Calculated properties

We ran ωB97M-V//ωB97X-D3(BJ) on the product complex of the gas-phase protolysis Mo(N(CH3)2)4 + HCl → Mo(N(CH3)2)3Cl + HN(CH3)2 (total electron spin 0) (remark: not checked against measurements) and found that its ΔH(298 K) relative to separated reactants is -118.1 kJ/mol.
We ran r2SCAN-D4//ωB97X-D3(BJ) on the reactant complex of the gas-phase ligand exchange Ni(acac)2 + BH3 → NiH(acac) + BH2OC(CH3)(CHC(CH3)(O)) (triplet; acac: acetylacetonate) (remark: not checked against measurements; a ground state's spin is unsure) and found that its ΔH(298 K) relative to separated reactants is -99.4 kJ/mol.
When the reactant complex of the gas-phase reaction Ru(chd)(CO)2 + Si(OH)2(OSiH3)2 → RuH(OSi(OH)(OSiH3)2)(chd)(CO)2 (singlet; second reactant: a molecular model of a geminal silanol; surface modeled: silica; chd: 1,3-cyclohexadiene) is calculated with PBE0-D3(BJ)//ωB97X-D3(BJ) (remark: not checked against measurements), the ΔH(298 K) relative to separated reactants is -129.8 kJ/mol.
We ran ωB97M-V//ωB97X-D3(BJ) on the product complex of the gas-phase abstraction InF3 + H → InF2 + HF (doublet) (remark: not checked against measurements) and found that its ΔH(298 K) relative to separated reactants is -188.4 kJ/mol.
We ran PW6B95-D3(BJ)//ωB97X-D3(BJ) on the product complex of the gas-phase protolysis Rh(CH2CHCH2)3 + HCOOH → Rh(CH2CHCH2)2(HCOO) + CH3CHCH2 (singlet) (remark: not checked against measurements) and found that its ΔH(298 K) relative to separated reactants is -60.4 kJ/mol.
We ran PBE0-D3(BJ)//ωB97X-D3(BJ) on an intermediate of the gas-phase ligand exchange Ti(N(CH3)2)2Cl2 + AlH3 → TiH(N(CH3)2)Cl2 + AlH2(N(CH3)2) (singlet, with both the old and the new bonds) (remark: not checked against measurements) and found that its ΔH(298 K) relative to separated reactants is -134.6 kJ/mol.
When the product complex for the gas-phase ligand-exchange reaction Ga(C2H5)3 + Al(CH3)3 → Ga(C2H5)2(CH3) + Al(C2H5)(CH3)2 (total electron spin 0) is calculated with PW6B95-D3(BJ)//ωB97X-D3(BJ) (remark: not checked against measurements), the ΔH(298 K) relative to separated reactants is -63.8 kJ/mol.
We ran r2SCAN-D4//ωB97X-D3(BJ) on the product complex for the gas-phase ligand-exchange reaction Co(CH2CHCH2)(CO)3 + AlH3 → CoH(CO)3 + AlH2(CH2CHCH2) (total electron spin 0) (remark: not checked against measurements) and found that its ΔH(298 K) relative to separated reactants is -86.2 kJ/mol.
When the reactant complex of the gas-phase insertion NbCl5 + SiCl2 → Nb(SiCl3)Cl4 (singlet) is calculated with r2SCAN-D4//ωB97X-D3(BJ) (remark: not checked against measurements), the ΔH(298 K) relative to separated reactants is -46.3 kJ/mol.
We ran PBE0-D3(BJ)//ωB97X-D3(BJ) on the product complex of the gas-phase ligand exchange Al(CH3CH(CH3)O)(CH3)2 + Si2H6 → AlH(CH3)2 + CH3CH(CH3)OSiH2SiH3 (total electron spin 0) (remark: not checked against measurements) and found that its ΔH(298 K) relative to separated reactants is -32.6 kJ/mol.
We ran PW6B95-D3(BJ)//ωB97X-D3(BJ) on the product complex for the gas-phase ligand-exchange reaction WF6 + Zn(C2H5)2 → W(C2H5)F5 + Zn(C2H5)F (total electron spin 0) (remark: not checked against measurements) and found that its ΔH(298 K) relative to separated reactants is -70.2 kJ/mol.
We ran r2SCAN-D4//ωB97X-D3(BJ) on the product complex of the gas-phase protolysis CoCp(CO)2 + CH3OH → Co(CH3O)(CO)2 + CpH (singlet) (remark: not checked against measurements) and found that its ΔH(298 K) relative to separated reactants is 92.8 kJ/mol.